orthorhombic Fr2Cs6Te3Se [Fmm2]
functional: r²SCAN
density: 4.055 g/cm³
mean distance to the nearest neighbour: 3.766 Å
lattice constant a: 12.55 Å
lattice constant b: 12.55 Å
lattice constant c: 17.73 Å
mean distance from the Cs site to its 10 nearest neighbours: 4.197 Å

trigonal SrSnV2O8 [P-3m1], -4.5% biaxial strain in the (11-20) plane
functional: r2SCAN+D3(BJ)-ATM
mean electronic relative permittivity: 3.528
long-wavelength refractive index (mean over directions): 1.878

cubic ZrIr2Zn [Fm-3m]
functional: r²SCAN
remark: doubtful
electron-phonon coupling constant λ: 0.041
electrons' mean free path at 300 K: 67.91 nm

orthorhombic Ga3AlPBi3 [Amm2]
functional: HSE06
remark: without LO-TO splitting
top optical phonon: 330 cm⁻¹

tetragonal RuRh2Pt [I-4m2]
functional: r²SCAN
resistivity times mean free path, ρλ (in the basal plane): 4.307 10⁻¹⁶ Ω m²
resistivity times mean free path, ρλ (along c): 5.414 10⁻¹⁶ Ω m²

tetragonal Sr4SnTe5 [I4/mmm], +0.75% uniaxial strain along [001]
functional: r²SCAN
remark: doubtful
mean electronic relative permittivity: 9.042
long-wavelength refractive index (mean over directions): 3.007

tetragonal InGa2Al2P5 [I-4m2]
functional: r²SCAN
hole mass (harmonic mean over directions): 0.299 m_e

gamma′-Ni3Al [Pm-3m], +1.2% biaxial strain in the (110) plane
functional: r²SCAN
density: 7.562 g/cm³
mean distance to the nearest neighbour: 2.476 Å
shortest distance from Ni to its first shell of neighbours: 2.476 Å
longest distance from Ni to its first shell of neighbours: 2.523 Å
strain normal to the (110) plane: -0.695 %
observed: unstrained Ni3Al (Pm-3m): density 7.5 g/cm³

Hg4SSe3 [Pm]
functional: r²SCAN
mean distance from Hg to its 4 nearest neighbours: 2.652 Å

cubic Mg6GeO8 [Fm-3m], -4.5% biaxial strain in the (001) plane, other dimensions held
functional: HSE06
calculated smallest direct gap: 6.799 eV

La2GaSe [R-3m]
functional: LDA
energy of formation: -1.19 eV per atom

cubic YGa3 [Pm-3m], on the lattice of YAl3
functional: vdW-DF3-opt2
density of states within about 0.2 eV of the Fermi level: 0.413 states/eV per atom
mean Fermi velocity: 7.461 10⁵ m/s

monoclinic Ag2Al2SSe3 [C2], +3.6% uniaxial strain along [100]
functional: r²SCAN
remark: without LO-TO splitting
top optical phonon: 405 cm⁻¹

LiCa2AlO4 [I-42m]
functional: r²SCAN
remark: doubtful
hole mass (harmonic mean over directions): 6.386 m_e

trigonal GaInAsN [P3m1]
functional: r²SCAN
remark: without LO-TO splitting
top optical phonon: 609 cm⁻¹

Ni2CuAl [Pmmm]
functional: MACE-MPA-0 (machine-learned potential)
lowest optical phonon at the zone centre (negative if imaginary): 154.7 cm⁻¹

trigonal AlB3P2As2 [P3m1]
functional: GGA-PBEsol
elastic Debye temperature: 573.8 K

tetragonal chromium(II) oxide [P4_2/mmc]
functional: HSE06
remark: not the ground state
calculated band gap: 0.00 eV

tetragonal La2AlCd [P4/mmm]
functional: r2SCAN+D4
density of states within about 0.2 eV of the Fermi level: 0.673 states/eV per atom
mean Fermi velocity: 3.261 10⁵ m/s

tetragonal BaFe2SbAs [I4mm], on the lattice of BaMn2SbAs
functional: GGA-PBEsol
density of states within about 0.2 eV of the Fermi level: 1.001 states/eV per atom
spin polarisation near the Fermi level: -39.01 %
largest spin moment on one atom: 0.528 μB

tetragonal CdHgS2 [P-4m2]
functional: AM05
energy of mixing from CdS and HgS in the F-43m structure: 2.208 meV/atom

TiGaSi [Cmcm], -1.2% biaxial strain in the (001) plane
functional: r2SCAN+SOC
density of states within about 0.2 eV of the Fermi level: 0.479 states/eV per atom
energy relative to the unstrained cell: 3.153 meV/atom
mean in-plane stress, positive in tension: -2.944 GPa

orthorhombic MgScNi [Cmcm]
functional: r²SCAN
volume: 17.4 Å³ per atom

orthorhombic Ti4N [Cmmm]
functional: HSE06
energy of formation: -0.85 eV per atom